DFT results

With PBE+SOC, we obtain for TaW6Mo (No. 10) a calculated VBM–CBM gap of 0.00 eV.